crystal & space group & system & theory & remark & energy relative to the C2/m ordering [meV atom⁻¹] \\
\hline
YLaN$_{2}$ & P$\bar{1}$ & - & LDA & doubtful: it includes the strain energy of another functional's geometry & 6.395 \\
ScYN$_{2}$ & Cm & - & PBEsol & - & -4.917 \\
Hf$_{2}$CN & Cm & - & LDA & doubtful: it includes the strain energy of another functional's geometry & -8.405 \\
ordered KCl$_{0.5}$Br$_{0.5}$ & P4/mmm & - & SevenNet-0+D3(BJ) (machine-learned potential) & - & 5.544 \\
NbHfN$_{2}$ & C2 & - & AM05 & doubtful: it includes the strain energy of another functional's geometry & 18.14 \\
WNbTa$_{2}$O$_{8}$ & P2/m & - & PBEsol & doubtful: it includes the strain energy of another functional's geometry & 2.506 \\
ordered Sn$_{0.5}$Ge$_{0.5}$Se$_{2}$ & C2/m & ordered P$\bar{3}$m1 structure & PBE+D3(BJ) & - & 2.336 \\
ordered Hf$_{0.5}$Zr$_{0.5}$N & C2/m & - & SevenNet-l3i5 (machine-learned potential) & - & -3.647 \\
YSc2In2N5 & P1 & - & PBE0+D3(BJ)-ATM & doubtful: it includes the strain energy of another functional's geometry & 6.906 \\
ordered Cd$_{0.75}$Zn$_{0.25}$O & P1 & - & MACE-MPA-0 (machine-learned potential) & doubtful: the cells may differ in a second way, such as a distortion that only some of them made, so their differences needn't come from the stated change & -5.110 \\
TiCoLi$_{2}$O$_{4}$ & P1 & ordered Cm structure & rigid-ion Morse (force field) & - & -21.92 \\
ordered PbSe$_{0.5}$Te$_{0.5}$ & C2/m & ordered R$\bar{3}$m structure & PBEsol & - & -11.56 \\
ordered Mg$_{0.5}$Zn$_{0.5}$O & P4/mmm & - & MACE-MPA-0 (machine-learned potential) & - & -3.196 \\
Pb4S3Te & Cc & P1 order with 42% unlike pairs & LDA & doubtful: it includes the strain energy of another functional's geometry & -0.724 \\
ordered AgIn$_{0.5}$Al$_{0.5}$O$_{2}$ & P$\bar{1}$ & ordered P$\bar{1}$ structure & LDA & - & -14.12 \\
WHfN$_{2}$ & P$\bar{3}$m1 & - & PET-OMAD-S (machine-learned potential) & - & 54.82 \\
ordered LiTa$_{0.5}$Nb$_{0.5}$O$_{3}$ & C2/c & - & PBEsol & - & 0.431 \\
Pb2SSe & C2/m & - & PBEsol & doubtful: it includes the strain energy of another functional's geometry & -2.083 \\
TaNbC2 & P2/m & - & PET-OMAD-S (machine-learned potential) & - & 3.564 \\
Sr2HfZrO6 & Pmna & - & PBEsol & - & 0.531 \\
ordered Sc$_{0.5}$In$_{0.5}$N & P$\bar{1}$ & - & PW91 & doubtful: it includes the strain energy of another functional's geometry & 1.095 \\
Ti$_{2}$CN & Cm & - & SCAN & doubtful: it includes the strain energy of another functional's geometry & 4.118 \\
GaAg$_{2}$LuO$_{4}$ & P1 & - & r2SCAN & doubtful: it includes the strain energy of another functional's geometry & -9.892 \\
MoSeTe & Imm2 & Imm2 order with 65% unlike pairs & HSE06 & doubtful: it includes the strain energy of another functional's geometry & 0.312 \\